Calculated properties

compound; case; method; Bader charge of the reacting V atom at the transition state [e]
hydroxylated α-cristobalite SiO₂(101) with 4.9 single silanols per nm²; "reaction O-VO(OiPr)2* + H2O → O-V(OH)2(OiPr)2* (addition across a double bond; following O-H* + VO(OiPr)3 → O-VO(OiPr)2* + iPrOH; the grafted V is bonded to one O of the surface), surface supercell of 1.63 nm²"; r2SCAN+rVV10; 2.35